* additional N atom in a-TiSi, mean over cells, most stable site half filled in equilibrium with ideal N2 gas: r2SCAN meta-GGA (remark: not checked against measurements; a learned potential made the glass) decimal logarithm of the gas-phase pressure in bar at 25 °C -67.4
* an extra Cl atom in amorphous Ta50Si20N30, mean over cells, most stable site half filled in equilibrium with ideal Cl2 gas: r2SCAN meta-GGA (remark: not checked against measurements; a site's energy may be too low, if the glass itself settled; a most stable site has a host atom moved to another place, and a lower one may have been missed; the glass itself settled at a site, which makes this unsure; a learned potential made the glass) decimal logarithm of the gas-phase pressure in bar at 25 °C 4.0, decimal logarithm of the gas-phase pressure in bar at 100 °C 5.1, decimal logarithm of the gas-phase pressure in bar at 400 °C 6.9
* additional Cl atom in a-TaC, mean over cells, most stable site half filled in equilibrium with ideal Cl2 gas: PBEsol on rescaled r²SCAN geometries (remark: not checked against measurements; the glass itself settled at a site, which makes this unsure; a cell of the glass isn't fully settled; a most stable site has a host atom moved to another place, and a lower one may have been missed; a site's energy may be too low, if the glass itself settled; a learned potential made the glass) decimal logarithm of the gas-phase pressure in bar at 25 °C -16.7, decimal logarithm of the gas-phase pressure in bar at 100 °C -11.5, decimal logarithm of the gas-phase pressure in bar at 400 °C -2.4